Formula	Case	Theory	Remark	Result
SiO2(101) surface (α-cristobalite) bearing 4.9 OH/nm² as single silanols	reaction O-H* + Zr(NMe2)4 → O-Zr(NMe2)3* + HNMe2 (first ligand exchange), 1.63 nm² supercell	r²SCAN+rVV10	not checked against measurements	ΔE_ads before reaction (negative if bound) -1.12 eV; E_rxn (separated products vs. separated reactants) -1.69 eV; best-site reaction energy including product desorption, from separated reactants to separated products (best of the sites found) -1.90 eV; ΔE_rxn from the separated reactants to the adsorbed products, prior to desorption -2.63 eV; energy of desorption of the gaseous product 0.94 eV
Si(100) 2×1 with both atoms of every dimer bearing one H	etch step (*Ge)2(*SiH)SiF + HF(g) → (*Ge)2SiF2 + *SiH2 (HF breaking the Si-Si dimer bond; Ge in place of two of the site's Si neighbours), 1.18 nm² supercell	RPBE//r²SCAN+rVV10	not checked against measurements	adsorption energy of the reactant in the initial state, negative when bound -0.07 eV; ΔE from the separated reactants to the product -0.97 eV
otherwise bare Ge(001)-2×1 surface with a full top layer of Si atoms	reaction AsH3(g) → AsH2* + H* (dissociative adsorption) at the two atoms of one dimer (bare Si and bare Si), 2.56 nm² supercell	rev-vdW-DF2//r²SCAN+rVV10	not checked against measurements	ΔE_ads before reaction (negative if bound) -0.78 eV; ΔE_rxn from the separated reactants to the product -2.22 eV